Computed values

rev-vdW-DF2 run on SiH3SiH2 on Ru(0001) (remark: an adsorbate has partly split; some starts fell apart, so it may be short-lived) finished: shortest interfacial Si–Ru bond, adsorbate Si to surface Ru = 2.33 Å, shortest interfacial H–Ru bond, adsorbate H to surface Ru = 1.68 Å, longest Si–H bond in the adsorbed species = 1.89 Å, d_Si–Si of the adsorbed species = 2.92 Å